First-principles data

Nb₇Ge₃ (I4/mcm)
functional: r2SCAN
volume per atom: 17.2 A^3/atom

BaRb₆I₈ (Fm3̄m)
functional: diffusion Monte Carlo on cohesion (with LDA's fixed nodes, against r2SCAN)
DMC correction to the cohesive energy: 0.09 eV atom⁻¹

NbOsO₄ (I4₁/a)
functional: r2SCAN
formation energy per atom: -2.02 eV atom⁻¹

HfTe2 (P63mc)
functional: r2SCAN+rVV10
bulk modulus B: 27 GPa

CoRb₃O₂ (Pnma)
functional: r2SCAN
magnetic moment: 0.00 Bohr magnetons per atom

Al₂MnLa₂SrO₉ (P4/nmm)
functional: HSE06
largest atomic magnetic moment: 2.51 μB
μ_0M: 0.00 T
energy of the lowest non-ferromagnetic order relative to the ferromagnetic state: -9 meV per magnetic atom

Nb₃ZrLaCa₃O₁₂ (Pc)
functional: r2SCAN
magnetic moment: 0.00 Bohr magnetons per atom

FeCsSiO₄ (C2)
functional: r2SCAN
volume per atom: 17.4 A^3/atom

Sr4Y4Mn2Fe3Zr3O24 (P21/c), (010) surface
functional: r2SCAN
γ_surf: 1.18 J/m2

TiGd₃O₆ (R3̄)
functional: r2SCAN+U
largest atomic magnetic moment: 6.84 μB
μ_0M: 0.00 T
energy of the lowest non-ferromagnetic order relative to the ferromagnetic state: -11 meV per magnetic atom

Co₄Ge₅ (P4̄c2)
functional: r2SCAN
volume per atom: 13.7 A^3/atom

AlAg₂IO₆ (R3)
functional: HSE06
theoretical minimum direct energy gap: 2.05 eV
theoretical band gap with SOC: 1.98 eV